Calculated properties

Ru(0001) with a quarter monolayer of atomic oxygen adsorbed at hcp hollows in a (2×2) arrangement, C atom (in C2H5; bonded to 2 H and C, and to 2 Ru of the surface) of reacted RuCpEt(CO)2 (split into C7H5O2Ru (on Ru) and C2H5 (on Ru)), adsorbate coverage of 0.99 per nm² by RPBE ΔSCF on r²SCAN+rVV10 geometries (remark: its lab check passed, but had no case like this; other products may be lower) → C 1s core-electron binding energy (CEBE) from E_F on a scale anchored to one measured line 283.75 eV
Si-terminated bare CoSi2(111) surface (outermost trilayer Si-Co-Si), C atom (bonded to H and 2 C; one of 3 alike) of intact adsorbed pyridine, adsorbate coverage of 0.91 per nm² by r²SCAN ΔSCF on r²SCAN+rVV10 geometries (remark: its lab check passed, but had no case like this) → C 1s core-electron binding energy (CEBE) from E_F on a scale anchored to one measured line 285.01 eV
clean TiN(100), C atom (bonded to 3 H and Si; one of 3 alike) of intact adsorbed SiMe3Cl, adsorbate coverage of 0.86 per nm² by r²SCAN ΔSCF on r²SCAN+rVV10 geometries (remark: its lab check passed, but had no case like this; at best metastable, as a reacted form is lower; the hole is probably overscreened in this small cell) → C 1s core-electron binding energy (CEBE) from E_F on a scale anchored to one measured line 285.86 eV
bare Ge(100) p(2×2) surface with tilted dimers, C atom (bonded to O and 2 C, and to Ge of the surface) of intact adsorbed acetylacetone (enol), adsorbate coverage of 0.78 per nm² by HSE06 ΔSCF on r²SCAN+rVV10 geometries → E_B(C 1s) (adsorbate-free surface E_vac = 0, calibrated to one experimental line) 290.31 eV
adsorbate-free Ta(110), C atom (in C2H5S; bonded to 2 H, C and S) of reacted EtSH (split into C2H5S (on Ta) and H (on Ta)), adsorbate coverage of 0.81 per nm² by PBEsol ΔSCF on r²SCAN+rVV10 geometries (remark: its lab check passed, but had no case like this; other products may be lower) → C 1s core-electron binding energy (CEBE) from E_F on a scale anchored to one measured line 285.05 eV
bare NiAl(110), C atom (in CO; bonded to O, and to Ni of the surface) of reacted W(CO)6 (split into C5O5W (on Al and Ni) and CO (on Ni)), coverage 1.08 per nm² by PBEsol ΔSCF on r²SCAN+rVV10 geometries (remark: its lab check passed, but had no case like this; other products may be lower) → C 1s core-electron binding energy (CEBE) from E_F on a scale anchored to one measured line 286.17 eV
hydrogen-terminated silicon (110) with one hydrogen atom on each outermost silicon atom, C atom (in C2H5O2; bonded to 3 H and C) of reacted acetic acid (turned into C2H5O2 (with H from the slab, on Si)), adsorbate coverage of 0.80 per nm² by PBEsol ΔSCF on r²SCAN+rVV10 geometries (remark: other products may be lower) → E_B(C 1s) (adsorbate-free surface E_vac = 0, calibrated to one experimental line) 289.77 eV
gaseous tris(acetylacetonato)rhodium (Rh(acac)3), C atom (bonded to H and 2 C; one of 3 alike), one molecule in free space by RPBE ΔSCF on r²SCAN+rVV10 geometries (remark: its lab check passed, but lacked some of these elements) → C 1s XPS binding energy on the vacuum scale with single-line experimental calibration 289.10 eV, carbon 1s core-electron binding energy shift (ΔCEBE) from C bonded to 4 H in gaseous CH4 -1.74 eV
(-111)-oriented monoclinic HfO2 after surface hydroxylation (2.3 × 10¹⁴ terminal and 2.3 × 10¹⁴ bridging OH groups/cm²), C atom (bonded to 3 H and O) of intact adsorbed SiMe3(OMe), adsorbate coverage of 0.76 per nm² by HSE06 ΔSCF on r²SCAN+rVV10 geometries (remark: its lab check passed, but had no case like this; at best metastable, as a reacted form is lower) → E_B(C 1s) (adsorbate-free surface E_vac = 0, calibrated to one experimental line) 291.88 eV
clean AlN(10-10), C atom (in C3H9Si; bonded to 3 H and Si, and to Al of the surface) of reacted SiMe4 (split into C3H9Si (on Al and N) and CH3 (on Al)), adsorbate coverage of 1.08 per nm² by HSE06 ΔSCF on r²SCAN+rVV10 geometries (remark: its lab check passed, but had no case like this; other products may be lower) → E_B(C 1s) (adsorbate-free surface E_vac = 0, calibrated to one experimental line) 289.83 eV
gaseous benzaldehyde, C atom (bonded to H, O and C), one molecule in free space by RPBE ΔSCF on r²SCAN+rVV10 geometries → C 1s XPS binding energy on the vacuum scale with single-line experimental calibration 292.79 eV, carbon 1s core-electron binding energy shift (ΔCEBE) from C bonded to 4 H in gaseous CH4 1.95 eV
gaseous (tert-butylimido)tris(diethylamido)tantalum (Ta(NtBu)(NEt2)3), C atom (bonded to 3 H and C; C-C 1.52 Å; one of 6 alike), isolated molecule by PBEsol ΔSCF on r²SCAN+rVV10 geometries (remark: its lab check passed, but lacked some of these elements) → C 1s XPS binding energy on the vacuum scale with single-line experimental calibration 290.02 eV, carbon 1s core-electron binding energy shift (ΔCEBE) from C bonded to 4 H in gaseous CH4 -0.82 eV